Computed values

According to r²SCAN with semicore states, a Zn atom (bonded to 4 O at 1.88 to 2.02 Å) in amorphous InGaZnO4 with a low mass density of 5.53 g cm⁻³ (undefected host, quenched structure no. 4) (remark: such values missed their lab check; a learned potential made the glass) has a quadrupole coupling C_Q of ⁶⁷Zn of -20.3 MHz.